Simulation summary

We ran WC on L12 Ni3Pt in No. 221 ((110) biaxial strain, ε = +1%) and found that its net magnetization is 0.59 μ_B/atom. In experiments on unstrained Ni3Pt (Cu3Au type (L1_2), ordered, Pm-3m), the saturation moment per atom is 0.38 μB (annealed, ordered; extrapolated to 0 K). When CaCuMnGe2 in I-4m2 is calculated with PBEsol, the net magnetization is 0.60 μ_B/atom. When monoclinic Hg2Mn2S3Te in No. 6 (constrained to the Pb2Mn2S3Te lattice) is calculated with PBEsol, the net magnetization is 0.00 μ_B/atom. When Fe5Si in Cmmm is calculated with TM, the net magnetization is 1.87 μ_B/atom. We ran PBEsol on tetragonal Al2CoNi in No. 123 (constrained to the CoNiZn2 lattice) and found that its net magnetization is 0.14 μ_B/atom. We ran optB86b-vdW on TaCo3 in Fmmm and found that its net magnetization is 0.54 μ_B/atom. We ran rVV10 on monoclinic MnPtS4 in No. 10 (remark: not the ground state) and found that its net magnetization is 0.49 μ_B/atom. When tetragonal MnSe4SnTl2 in No. 121 is calculated with HSE06, the net magnetization is 0.00 μ_B/atom. When triclinic Br4Cl2Li2Re in No. 2 is calculated with r²SCAN+rVV10 (remark: not the ground state), the net magnetization is 0.33 μ_B/atom. We ran HSE06 on CoCuPd8 in Cmmm (at 9 GPa) and found that its net magnetization is 0.46 μ_B/atom. When In2Ga2TiN5 in R3m (on the lattice of In2Ga2AlN5) is calculated with PBEsol, the net magnetization is 0.06 μ_B/atom. When FeGa2Te4 in P-42m (-3.6% uniaxial strain along [001]) is calculated with r2SCAN (remark: not the ground state), the net magnetization is 0.57 μ_B/atom. We ran HSE06 on tetragonal CaEuMg2Sr2 in No. 139 (remark: not the ground state) and found that its net magnetization is 1.31 μ_B/atom. When monoclinic Br5CrLi2O in No. 8 is calculated with revPBE0 (remark: doubtful: it relaxed to a cell whose proportions differ from the given one's by over 8%), the net magnetization is 0.11 μ_B/atom. When tetragonal Gd3RhZn2 in No. 123 is calculated with HSE06, the net magnetization is 3.71 μ_B/atom. We ran LDA on CsCl-type CoSi in Pm-3m and found that its net magnetization is 0.08 μ_B/atom.